Simulation summary

polar orthorhombic (Pca21) Hf0.5Zr0.5O2 with Be on 3.12% of the cation sites and compensating vacancies on 1.56% of the O sites ((111) film at -2% biaxial strain, one quasi-random Zr16Hf15BeO63 cell, single domain, axis 1 the long one and 3 along the polarization as counted from fluorite) was studied in DFT-LDA (remark: not checked against measurements), where its e33 equals -1.94 C m⁻², its e31 equals -0.93 C m⁻², its e32 equals -1.60 C m⁻², its e15 equals -0.11 C m⁻² and its e24 equals 0.75 C m⁻².

A Ga atom (neighbours O at 1.80, 1.83, 1.89 and 1.91 Å; nearest metal Zn at 3.04 Å; 2.96 Å from the defect) at interstitial H (charge 0; as H on metal; nearest metals In at 1.8 Å, Ga at 3.0 Å, Ga at 3.6 Å, Zn at 3.6 Å and Zn at 4.3 Å) in amorphous InGaZnO4 with a low mass density of 4.75 g cm⁻³ was studied in r²SCAN (remark: a learned potential made the glass; the structure isn't a minimum in HSE06; this method's Ga and In couplings were 30 to 70% too small in two measured radicals; the isotropic part lacks core polarization; this form is never the stable one in HSE06), where its ⁶⁹Ga isotropic hyperfine coupling constant equals -36.5 MHz, its ⁶⁹Ga hyperfine tensor principal component with the smallest absolute value equals -34.6 MHz, its gallium-69 principal hyperfine parameter A of intermediate magnitude equals -37.1 MHz and its largest-magnitude principal component of the gallium-69 hyperfine interaction equals -37.7 MHz.

Within scalar-relativistic CCSD(T), an isolated neutral Br–Re atom pair (lowest electronic state found, head-on collision, by centre-of-mass energy) (remark: not checked against measurements; lacks spin-orbit coupling, which matters here) is found to have a closest-approach distance at 1 eV of 1.893 angstrom, a closest-approach distance at 3 eV of 1.815 angstrom, a closest-approach distance at 10 eV of 1.652 angstrom, a closest-approach distance at 30 eV of 1.437 angstrom and a closest-approach distance at 100 eV of 1.168 angstrom.

Within HSE06 on r²SCAN+rVV10 geometries, zinc substituting for aluminum at the 180-degree domain wall on (10-10) in wurtzite AlN (the zigzag inversion boundary IDB*, charge -1, one defect per 93 Å² of wall, wall moving held flat) (remark: not checked against measurements; uncorrected for its images' field, which can attract the wall) is found to have a ΔE‡ of the domain-wall step through the defect, easier direction of 3.004 eV, an Ea for the wall step through the defect, harder direction of 3.230 eV, an overall DW propagation barrier across the defect site (easier direction) of 3.224 eV and a highest overall energy barrier for domain-wall motion past the defect in the harder direction of 3.230 eV.

an overlayer of NO on Si-terminated C54-phase TiSi2(111) (1.36 nm² cell) was studied in rev-vdW-DF2 (remark: not checked against measurements; the surface itself rearranges; the program warned about an electronic state), where its mean adsorption energy per adsorbate at 13.2 per nm² (negative values mean binding) equals -1.93 eV.

Within scalar-relativistic PBE0, an isolated neutral Na–Cs atom pair (lowest electronic state found, head-on collision, by centre-of-mass energy) (remark: not checked against measurements; the basis may hold a barely bound electron too tightly) is found to have a closest-approach distance at 3000 eV of 0.3509 angstrom.

Within r²SCAN+rVV10, HfCl4 adsorbed on a full inhibitor layer of acetylacetone (enol) (bound by Hacac → C5H7O2* + ½ H2; 2.7 per nm²), less one molecule per cell, on clean (110) surface of tungsten (1.48 nm² cell) is found to have a shortest chlorine–tungsten distance, from the molecule to the surface of 2.52 angstrom, a shortest hafnium–tungsten distance, from the molecule to the surface of 2.81 angstrom, a h(Hf) of the precursor above the uppermost heavy atom of the unperturbed layer of -0.9 angstrom and a net QTAIM (Bader) charge of the adsorbed species of -0.73 e.

Within r²SCAN+rVV10, a single adsorbed Cu atom on Cu(111) surface-alloyed with Bi to 25% of the top layer (remark: the added element's arrangement is assumed) is found to have a shortest interatomic distance to Cu at the equilibrium adsorption site (lowest in energy) of 2.39 angstrom, a height above the topmost atom of the clean surface at the most stable adsorption site of 0.81 angstrom, a Bader charge q in the most favorable site of 0.03 e and an absolute Hirshfeld spin moment of the adatom at its most stable site of 0.00 μB.

gaseous IrO2 (name: iridium dioxide) was studied in B2GP-PLYP-D3(BJ)//ωB97X-D3(BJ) (remark: not checked against measurements), where its IP_vert equals 10.49 eV, its ionization energy (adiabatic) equals 10.21 eV, its electron affinity (vertical) equals 3.34 eV, its adiabatic electron affinity Eea equals 3.44 eV and its VDE (anion) equals 3.41 eV.

a bilayer of MoSSe (S-Mo-Se from the bottom) on WSe2 sliding from AbA BcB to AbA CaC stacking (sites lettered from the bottom, anions in capitals, strained to a common lattice) was studied in optB86b-vdW (remark: not checked against measurements; sensitive to the choice of valence shells), where its interlayer binding energy (in AbA BcB stacking) equals 25.62 meV/Å², its sliding barrier (out of AbA BcB stacking) equals 20.99 meV per unit cell, its sliding barrier per area (out of AbA BcB stacking) equals 2.280 meV/Å², its sliding energy barrier from AbA CaC stacking equals 12.75 meV per unit cell and its peak interlayer shear stress (out of AbA BcB stacking) equals 581 MPa.

Hf0.5Zr0.5O2 (polar orthorhombic Pca2₁) doped with Ga on 18.8% of the cation sublattice and charge-balanced by vacancies on 4.69% of O sites (stress-free, one quasi-random Hf13Zr13Ga6O61 cell) was studied in DFT-LDA (remark: not checked against measurements), where its a lattice parameter equals 5.158 angstrom, its b lattice parameter equals 4.969 angstrom and its c equals 5.010 angstrom.

Within TASK, O interstitial near the amorphous SiO2/amorphous InGaZnO4 interface (1.1 Å into the amorphous InGaZnO4 from interface 2, bonded to 3 In at charge +2, bonded to 1 Ga + 2 Zn at charge -2) (remark: one site in one model; the defect moves or rebonds away from this site; the same calculation in HSE06 missed its lab check) is found to have an effective correlation energy U_eff at charge state 0 of 0.55 eV.

Within ωB97X-D3(BJ), gaseous GaCl2(NEtMe) (name: dichloro(ethylmethylamido)gallium) is found to have a zero-point vibrational energy of 3.108 eV.

Within r²SCAN with HSE06 band edges, Ta on the Ga site in α-Ga2O3 (in the growth that favours it most, with chemical potentials relative to the elements of -2.61 eV for Ta and -0.17 eV for Ga) (remark: not checked against measurements) is found to have a ΔEf(q = +2) with the Fermi energy at the VBM of -5.98 eV and a midgap formation energy of -1.34 eV.

Within r²SCAN on r²SCAN+rVV10 geometries, an isolated slab with 10 metal-atom layers built from bulk ferroelectric Pca21 HfO2 in the (011) orientation (polar axis c, bare) (remark: not checked against measurements; it may have no barrier to the lower form; only metastable) is found to have a vacuum level (VL) offset of the +P face with respect to the −P face of -2.93 eV.

Within r²SCAN, orthorhombic (oIII, Pca2_1) Hf0.5Zr0.5O2 with 1.56% of its oxygen sites left vacant without charge compensation ((111) film at 0% biaxial strain, one quasi-random Hf16Zr16O63 cell, single domain, axis 1 the long one and 3 along the polarization as counted from fluorite) (remark: not checked against measurements) is found to have an elastic constant C11 of 370 GPa, an elastic constant C22 of 395 GPa, an elastic constant C33 of 379 GPa, an elastic constant C23 of 126 GPa, an elastic constant C13 of 107 GPa and an elastic constant C12 of 143 GPa.

Within HSE, a substitutional Tc atom in diamond cubic Si (space group Fd-3m, #227) (charge +1, spin 1, about Td symmetry, nucleus: Tc with 4 Si at 2.41 to 2.42 Å, part of the defect and with the most spin) (remark: transition-metal guests' couplings missed their lab check; not fully relaxed; the orbital term is left out, and may be large) is found to have an isotropic ⁹⁹Tc hyperfine coupling a of -154 MHz and an axial ⁹⁹Tc hyperfine coupling b (A∥ = a + 2b) of 0.00 MHz.

A Ga atom (bonded to 4 O; 3.91 Å from the defect) at an O vacancy (charge 0; the missing O was bonded to 2 Ga and 1 Zn; nearest metals Ga at 1.4 Å, Ga at 1.6 Å, Zn at 1.7 Å, Zn at 3.3 Å and Zn at 3.4 Å) in amorphous Ga-Zn-O with Ga:Zn = 1:5 was studied in r²SCAN (remark: not checked against measurements; a learned potential made the glass; with the core hole its sign may differ), where its Ga 1s BE shift (initial state only) vs. mean Ga BE of the defect-free film equals 0.20 eV and its change in the atom's initial-state Ga 1s binding energy on introducing the defect equals -0.04 eV.

An In atom (bonded to 5 O at 2.10 to 2.31 Å) in amorphous In-Ga-Zn oxide (In:Ga:Zn = 1:1:4) (defect-free, quenched sample 3) was studied in HSE06 on r²SCAN geometries (remark: such values missed their lab check, which had only other elements; a learned potential made the glass), where its QCC C_Q for In-115 equals -130 MHz.

Interstitial Cu at the Ga core of the 90° Shockley partial in GaAs (space group F-43m) (Burgers vector 1/6⟨112⟩, line along ⟨110⟩, glide plane (111), core structure: glide set, with the double-period reconstruction, one defect per 16.0 Å of line) was studied in r²SCAN (remark: this method missed its lab check in Si; includes the potential of a charged line, which depends on the cell), where its defect–dislocation binding energy for q = +1, positive for attraction equals 0.98 eV.

Within PBEsol on r²SCAN+rVV10 geometries, a 180° ferroelectric domain wall lying in the (11-20) plane of wurtzite Al0.583Sc0.208Y0.208N (the armchair inversion boundary, one random arrangement of 240 sites) (remark: not checked against measurements) is found to have a γDW of 167 mJ/m² and a mean barrier for uniform one-step translation of the domain wall without kinks or nuclei of 118 mJ/m².

the gas-phase reaction As(NMe2)3 + HF → AsF(NMe2)2 + HNMe2 was studied in PBE0-D3(BJ) (remark: not checked against measurements), where its reaction enthalpy ΔHr at T = 298 K equals -48.1 kJ mol⁻¹ and its reaction entropy at a temperature of 298 K and a pressure of 1 bar equals 44 J/(mol K).

An O atom (neighbours Zn at 1.92 Å (which has 4 O), Zn at 2.01 Å (4 O), Zn at 2.04 Å (4 O), In at 2.09 Å (6 O)) in amorphous In-Zn oxide (In:Zn = 1:3) (defect-free, quenched sample 3, 1 eV broadening, energy scale calibrated to ZnO's measured peak) was studied in r²SCAN with a full core hole (remark: not checked against measurements; a learned potential made the glass), where its O K-edge XAS peak cross-section (1st of 3 peaks) equals 0.87 Mb, its oxygen K-edge photoabsorption cross section at peak 2 of 3 equals 0.83 Mb and its O K-edge NEXAFS cross section at the 3rd of 3 maxima equals 0.78 Mb.

Within r²SCAN+rVV10, a top Sn atom (originally bonded to 6 F) carrying 1 OCH3 (the surface has 1 F fewer) on SnF4(001) (1.65 nm² cell) is found to have a Bader charge q of the tin atom of 2.76 e, a total Bader charge of the ligands of -0.49 e, an outward displacement of the Sn atom of 0.08 angstrom, a minimum Sn-surface bond length of 2.05 angstrom and a CN of Sn to the surface (remaining bonds, excluding ligands) of 4.